First-principles data

Task: estimate the r2SCAN with a full core hole result for an O atom (neighbours Zn at 1.88 Å (which has 4 O), In at 2.15 Å (5 O), In at 2.21 Å (6 O), In at 2.49 Å (6 O)) in amorphous InGaZnO4 (cooled at 270 K/ps) (defect-free, quenched sample 4, 1 eV broadening, energy scale calibrated to ZnO's measured peak) (remark: not checked against measurements; a learned potential made the glass).
Answer: maximum cross-section σ_max of the 1st of 4 O K-edge absorption peaks 1.01 Mb, σ_peak (O K-edge, 2nd of 4 peaks) 0.83 Mb, maximum cross-section of the 3rd of 4 peaks in the O K-edge absorption spectrum 0.68 Mb and σ_peak (O K-edge, peak 4 of 4) 0.38 Mb